| Crystal | Functional | Lowest ω_opt(Γ) (< 0 if imaginary) [1/cm] |
|---|---|---|
| rhombohedral CoLa₂MnO₆ | GGA-PBEsol | 39.60 |